Simulation summary

According to r2SCAN+D3(BJ), triclinic C₈H₁₂O₄ [P1̄] (at 8 gigapascals) has a mean electron effective mass of 2.61 m_e. At the mBJ level, Mg7SnO8 [R-3m] (remark: doubtful: the gap is so narrow that the bands may be inverted) shows a mean electron effective mass of 0.50 m_e. According to PBEsol, monoclinic Ca₂LaInCu₂Se₆ [Pm] has a mean electron effective mass of 0.23 m_e. According to r2SCAN, tetragonal TaO₂ [I4₁/a] (under +3% shear between [110] and [001]) has a mean electron effective mass of 1.37 m_e. According to HSE06+D3, monoclinic C₈H₁₀ [P2₁/c] (at 1 gigapascals) has a mean electron effective mass of 1.84 m_e. At the PBEsol level, LaTaN2O [Fmmm] (+3% uniaxial strain along [100]) shows a mean electron effective mass of 0.34 m_e. According to SCAN, orthorhombic ordered Mg₀.₅Zn₀.₅SnTe₂ [Pmm2] has a mean electron effective mass of 0.28 m_e. At the LDA level, monoclinic C₁₂Cl₈N₄O₂ [C2/m] (remark: doubtful) shows a mean electron effective mass of 8.73 m_e. According to TASK, orthorhombic Zn₂AlNS₂ [Cmc2₁] (remark: doubtful) has a mean electron effective mass of 0.41 m_e. At the r2SCAN level, rhombohedral Sc₆MoO₁₂ [R3̄] (remark: doubtful) shows a mean electron effective mass of 4.55 m_e. According to r2SCAN, monoclinic C₃BrN [P2₁/m] has a mean electron effective mass of 1.08 m_e. At the AM05 level, rhombohedral LiSc₂BiO₆ [R3] (biaxially strained by -2.25% in the (0001) plane, cell otherwise fixed) (remark: doubtful) shows a mean electron effective mass of 1.37 m_e. According to mTASK, cubic Y₂Si₂O₇ [Fd3̄m] (+1% [110] uniaxial strain) (remark: doubtful) has a mean electron effective mass of 1.45 m_e. At the TM level, B4PAsSb2 [Pmm2] (remark: doubtful: the gap is so narrow that the bands may be inverted) shows a mean electron effective mass of 0.33 m_e. At the HSE06 level, monoclinic SrGeP₂O₈ [C2/m] shows a mean electron effective mass of 0.60 m_e. According to PBEsol, In2Si2O7 [C2/m] (at 3 GPa) has a mean electron effective mass of 0.36 m_e. According to rVV10, monoclinic ordered Al₀.₂₅Ga₀.₇₅SBr [Cm] (at the lattice parameters of AlGa₃S₄I₄) has a mean electron effective mass of 0.38 m_e. At the SCAN level, rhombohedral La₃Au₃Bi₂AsH₃ [R3] (remark: doubtful) shows a mean electron effective mass of 0.70 m_e. At the r2SCAN+rVV10 level, triclinic C₉Fe₃O₉Te₂ [P1̄] (at 1 gigapascals) (remark: doubtful) shows a mean electron effective mass of 4.07 m_e. Measurements on SiO2 (amorphous) find an electron mass of 0.5 m_e (film, tunnelling effective mass, thermally grown thin oxide, Fowler-Nordheim tunnelling). At the PBEsol level, hexagonal SiO₂ [P6₃22] shows a mean electron effective mass of 0.57 m_e. According to HSE06, 3R beta-CuCNS (uniaxially strained by +1.6% along [112̄0], zero transverse strain) has a mean electron effective mass of 0.51 m_e. At the HLE17 level, monoclinic ordered Sn₀.₇₅Si₀.₂₅SSe [P2/m] (+0.75% isotropic strain within the (100) plane) shows a mean electron effective mass of 0.52 m_e. According to LAK, alpha-TeO₂ (biaxially strained by +3% in the (001) plane, cell otherwise fixed) has a mean electron effective mass of 0.92 m_e. According to LDA, trigonal SrPbH₂O₂ClBr [P3m1] (uniaxially strained by +1.6% along [112̄0], zero transverse strain) has a mean electron effective mass of 0.45 m_e.